As4 Ga5 In1 P2 (space group Pm), ε_biax = +2.4% in the (001) plane by hybrid DFT (HSE06) -> largest P–ligand distance in the first coordination shell 2.564 angstrom, strain component in the direction normal to (001) -1.051 %
F3 P1 (space group Ama2), ε_biax = -1.5% in the (100) plane by HSE06+D3 -> largest P–ligand distance in the first coordination shell 1.579 angstrom, strain component in the direction normal to (100) 0.948 %
Al5 As7 Ga3 P1 (space group Pm), +0.8% [001] uniaxial strain by hybrid DFT (HSE06) -> largest P–ligand distance in the first coordination shell 2.415 angstrom, avg. transverse strain εT -0.165 %
AgPS (space group Pnma), at 0.5 GPa by hybrid DFT (HSE06) -> largest P–ligand distance in the first coordination shell 2.436 angstrom, volume strain εV -0.855 %
Cd1 P2 (space group Pna2_1), under 1 GPa by hybrid DFT (HSE06) -> largest P–ligand distance in the first coordination shell 2.192 angstrom, volume strain εV -1.545 %
Al7 P6 Sb1 (space group Cm), +0.75% [010] uniaxial strain by DFT (r2SCAN) -> largest P–ligand distance in the first coordination shell 2.398 angstrom, avg. transverse strain εT -0.188 %
P1 Sb3 Ti1 (space group Pm), +2% [010] uniaxial strain by DFT (r2SCAN) -> largest P–ligand distance in the first coordination shell 2.794 angstrom, avg. transverse strain εT -0.621 %
RuP (space group Pnma) by DFT (r2SCAN) -> largest P–ligand distance in the first coordination shell 2.749 angstrom
Al2 Ni8 P1 (space group Immm) by DFT (r2SCAN) -> largest P–ligand distance in the first coordination shell 2.372 angstrom
Ga2AlP3 (space group Cm), at 1 GPa by DFT (r2SCAN) -> largest P–ligand distance in the first coordination shell 2.367 angstrom, volume strain εV -1.089 %
Nb1 P2 (space group C2/m), ε_biax = +3% in the (001) plane by DFT (r2SCAN) -> largest P–ligand distance in the first coordination shell 3.036 angstrom, strain component in the direction normal to (001) -2.246 %
As4 P1 Y5 (space group Immm) by DFT (r2SCAN) -> largest P–ligand distance in the first coordination shell 2.899 angstrom
As3 Cu4 La4 P1 (space group Imm2) by DFT (r2SCAN) -> largest P–ligand distance in the first coordination shell 2.336 angstrom
P1 Ta1 (space group Cmcm), ε_biax = +2% in the (001) plane by DFT (r2SCAN) -> largest P–ligand distance in the first coordination shell 2.931 angstrom, strain component in the direction normal to (001) 0.096 %
Ca1 P2 Sr1 Zn1 (space group Cmc2_1), ε_biax = -3% in the (001) plane by hybrid DFT (HSE06) -> largest P–ligand distance in the first coordination shell 3.064 angstrom, strain component in the direction normal to (001) 3.365 %
Cl2 Li5 P1 S4 (space group Amm2) by DFT (PBEsol) -> largest P–ligand distance in the first coordination shell 2.059 angstrom
Ga4Al3P2As5 (space group Imm2) by hybrid DFT (HSE06) -> largest P–ligand distance in the first coordination shell 2.395 angstrom